Crystal, Case, Theory, Remark, Result
SiH3(NMe2) adsorbed on α-cristobalite SiO2(101) with 4.9 Cl per nm², "coverage 0.61 per nm², intact", ωB97M-V//r²SCAN+rVV10, not checked against measurements, Ead (negative values indicate attraction to the surface) -0.42 eV
Pt(MeCp)Me3 adsorbed on bare In0.5Ga0.5As(110), "coverage 0.69 per nm², intact", ωB97M-V//r²SCAN+rVV10, "the same calculation in r2SCAN+rVV10 missed its lab check; partly dissociated, with a bond stretched by over 18%; the alloy is an ordered stand-in", Ead (negative values indicate attraction to the surface) -0.81 eV
H2O2/GaN(10-10) adsorption system with a bare substrate, "coverage 1.01 per nm², intact", rev-vdW-DF2//r²SCAN+rVV10, "not checked against measurements; at best metastable, as a reacted form is lower in r2SCAN+rVV10", Ead (negative values indicate attraction to the surface) -1.26 eV
Co(acac)2 adsorbed on Si-terminated CoSi2(111) precovered with 6.1 Co per nm², "1.49 nm² cell, acac: acetylacetonate", rev-vdW-DF2, this method missed its lab check on clean surfaces, "adsorption energy, with more negative values meaning stronger binding -3.21 eV; E_ads − E_ads(clean surface), positive if weaker -1.23 eV"
MoI3 adsorbed on Si-terminated Mo3Si(110) precovered with 17.7 Si per nm², 1.35 nm² cell, optB88-vdW//rev-vdW-DF2, the same calculation in rev-vdW-DF2 missed its lab check on clean surfaces; the surface itself rearranges; the search may have missed a lower arrangement of the layer, "adsorption energy, with more negative values meaning stronger binding -4.91 eV; E_ads − E_ads(clean surface), positive if weaker 0.23 eV"
NbBr5 on Si-terminated NbSi2(10-12) with 13.7 preadsorbed Si atoms per nm², 1.53 nm² cell, rev-vdW-DF2, this method missed its lab check on clean surfaces; the surface itself rearranges; the layer has a lower arrangement that the search missed, "adsorption energy, with more negative values meaning stronger binding -1.95 eV"
N2 on the (0001) surface of ruthenium precovered with 2.9 CH2CHCH2 species per nm², 1.02 nm² cell, RPBE//rev-vdW-DF2, the same calculation in rev-vdW-DF2 missed its lab check on clean surfaces, "adsorption energy, with more negative values meaning stronger binding -0.14 eV; E_ads − E_ads(clean surface), positive if weaker 0.17 eV"
BCl3 on the bare surface of amorphous Al2O3, "coverage 0.90 per nm², intact", HSE06-D3//r²SCAN+rVV10, "not checked against measurements; one small patch, and a learned potential made the glass; at best metastable, as a reacted form is lower in r2SCAN+rVV10; a bond of the surface opens", Ead (negative values indicate attraction to the surface) -2.19 eV
CH3CHNCH3 adsorbed on Al/Cu-terminated η2-CuAl(001) (axes b < c < a), -, RPBE//rev-vdW-DF2, the same calculation in rev-vdW-DF2 missed its lab check, "adsorption energy, with more negative values meaning stronger binding -0.78 eV; formation energy (gas-phase references: CH4, NH3, H2) 3.02 eV"
"SiH2Cl2 adsorbed on AlN(0001), with OH on three in four of the top Al atoms and H2O on the rest", "coverage 1.00 per nm², intact", r²SCAN+rVV10 in VASP, "not checked against measurements; the slab has an unscreened polarization field; the surface is metastable, as it has a lower form; at best metastable, as a reacted form is lower in r2SCAN+rVV10; a bond of the surface opens", Ead (negative values indicate attraction to the surface) -0.66 eV
SiMe2(NMe2)2 adsorbed on bare β-Si3N4(0001), "coverage 0.67 per nm², intact", HSE06-D3//r²SCAN+rVV10, "not checked against measurements; the surface is metastable, as it has a lower form; at best metastable, as a reacted form is lower in r2SCAN+rVV10", Ead (negative values indicate attraction to the surface) -3.86 eV
"NiCl2/NiAl(110) adsorption system (Al/Ni-terminated, 7.5 CH3/nm² preadsorbed)", 0.94 nm² cell, r²SCAN+rVV10//rev-vdW-DF2, "the same calculation in rev-vdW-DF2 missed its lab check on clean surfaces; the layer rearranges into a higher form than its reference, and a lower one may exist; the layer has a lower arrangement that the search missed", "adsorption energy, with more negative values meaning stronger binding -2.06 eV; E_ads − E_ads(clean surface), positive if weaker 0.70 eV"
"MeOH adsorbed on hydroxylated monoclinic ZrO2(-111), with 2.3 terminal OH, 2.3 bridging OH and 2.3 H2O per nm²", "coverage 0.75 per nm², intact", r²SCAN+rVV10, not checked against measurements, Ead (negative values indicate attraction to the surface) -1.18 eV
HF adsorbed on Rh(100), -, RPBE//rev-vdW-DF2, the same calculation in rev-vdW-DF2 missed its lab check, "adsorption energy, with more negative values meaning stronger binding -0.03 eV"
"CoCp(CO)2 adsorbed on chlorinated rutile TiO2(110), with 2.6 terminal Cl and 2.6 bridging Cl per nm²", "coverage 0.87 per nm², intact", ωB97M-V//r²SCAN+rVV10, not checked against measurements; depends on the slab's thickness, Ead (negative values indicate attraction to the surface) -1.09 eV
"trisilylamine adsorbed on hydroxylated monoclinic HfO2(-111), with 2.3 terminal OH, 2.3 bridging OH and 2.3 H2O per nm²", "coverage 0.76 per nm², intact", HSE06-D3//r²SCAN+rVV10, not checked against measurements, Ead (negative values indicate attraction to the surface) -1.12 eV